Ca2Au2Pb in P4/mbm was studied in r2SCAN (remark: metallic, and in good metals electrons carry most of the heat), where its bulk over shear modulus equals 2.43, its longitudinal sound speed equals 3.05 km/s, its transverse sound speed equals 1.57 km/s, its mean sound speed equals 1.76 km/s, its Debye temperature equals 180 K and its minimum lattice thermal conductivity equals 0.40 W/(m K).
KNaPtP2 in Cmcm was studied in HSE06, where its computed least direct gap equals 1.08 eV, its computed band gap with spin-orbit coupling equals 0.74 eV and its computed least direct gap with spin-orbit coupling equals 1.04 eV.
Within r2SCAN, TiPd5Sn in P4/mmm is found to have a states at the Fermi level per eV per atom of its element (Ti 3d) of 0.48, a states at the Fermi level per eV per atom of its element (Pd 4d) of 0.086, a states at the Fermi level per eV per atom of its element (Sn 5s) of 0.083 and a states at the Fermi level per eV per atom of its element (Sn 5p) of 0.30.
Within r2SCAN, ordered In0.4Ga0.6 in R-3m is found to have an electrons per atom (filled shells, Ga 4p) of 1.9 and a band centre from the Fermi level (filled shells, Ga 4p) of -3.77 eV.
Sc5Ru4Ge in P4/mmm was studied in r2SCAN, where its volume equals 16.7 Å³/atom.
C7H2NBr2Cl in P21/m was studied in r2SCAN+rVV10, where its electron mass (at 23° from [101]) equals 1.8 m_e, its electron mass (at 9° from [10−1]) equals 5.5 m_e and its electron mass (along b) equals 10 m_e.
Na2SbAsTe4 in P2/m was studied in HSE06, where its computed least direct gap equals 1.32 eV, its computed band gap with spin-orbit coupling equals 0.79 eV and its computed least direct gap with spin-orbit coupling equals 1.21 eV.
C9H6O4Zn in P21/c was studied in r2SCAN+rVV10 shifted to the HSE06 gap, where its refractive index at 589 nm (at 28° from a) equals 1.75, its refractive index at 589 nm (along b) equals 1.79 and its refractive index at 589 nm (at 31° from c) equals 2.00.
Within r2SCAN, K2H2Se in C2/c is found to have a nearest neighbours (H–H) of 0.75 Å, a nearest neighbours (K–H) of 3.12 Å and a nearest neighbours (K–Se) of 3.31 Å.
Within r2SCAN+rVV10, Tl2MnGeTe4 in I-42m is found to have a distance to the next valence band of its spin of 0.13 eV.
Na2BaPbCl6 in R3 was studied in r2SCAN+rVV10 shifted to the HSE06 gap, where its refractive index at long wavelengths equals 1.77, its electronic permittivity equals 3.12, its refractive index at 589 nm equals 1.80, its birefringence at long wavelengths equals 0.026, its birefringence at 589 nm equals 0.028 and its Abbe number equals 30.
Within r2SCAN+U+rVV10, Mn3Sn5Cl16 in P1 is found to have a net magnetic moment of 0.00 μB/atom.
Within r2SCAN, Ni2PtGe in P4/mmm is found to have a mean Bader basin volume (Ni) of 10.4 Å³, a mean Bader basin volume (Pt) of 16.9 Å³ and a mean Bader basin volume (Ge) of 12.2 Å³.
Within r2SCAN+rVV10, NaCl-type dysprosium antimonide is found to have an interband ε2 (0.5 eV) of 3.3, an interband ε2 (0.75 eV) of 1.8, an interband ε2 (1 eV) of 12, an interband ε2 (1.25 eV) of 15, an interband ε2 (1.5 eV) of 13 and an interband ε2 (2 eV) of 12.
Within r2SCAN+rVV10, magnesium indium sulfide (MgIn2S4) in P-1 is found to have an elastic constant (C24) of 0.0 GPa, an elastic constant (C25) of -3.4 GPa, an elastic constant (C26) of -0.3 GPa, an elastic constant (C34) of -0.1 GPa, an elastic constant (C35) of 0.0 GPa and an elastic constant (C36) of -0.1 GPa.
C9H13AgBr2N4S in P-1 was studied in r2SCAN+rVV10 shifted to the HSE06 gap, where its refractive index at 589 nm (at 35° from c) equals 1.72, its refractive index at 589 nm (nearly perpendicular to the ac plane) equals 1.81 and its refractive index at 589 nm (at 15° from a) equals 1.92.